{"compound": "surface reaction Ta(HBr)NBr3* → TaNBr3* + HBr* on the N termination of ε-phase TaN(10-11)", "method": "rev-vdW-DF2", "remark": "the saddle has no imaginary mode on a rigid slab", "stretched Ta-Br bond length in the TS geometry (bond breaking) [Å]": 3.32, "q_ads(TS), net Bader charge [e]": -1.10, "zero-point energy correction to the forward activation energy [eV]": -0.01}
{"compound": "the reaction Al(C2H5)2* + TaBr5* → Al(C2H5)2Br* + TaBr4* on Al-terminated Al3Ta(110)", "method": "rev-vdW-DF2", "stretched Ta-Br bond length in the TS geometry (bond breaking) [Å]": 2.87, "d(Al–Br) at the transition state for the incipient bond [Å]": 4.17, "absolute value of the transition-state imaginary frequency, frozen slab [cm^-1]": 10, "q_ads(TS), net Bader charge [e]": -2.46, "zero-point energy correction to the forward activation energy [eV]": -0.01}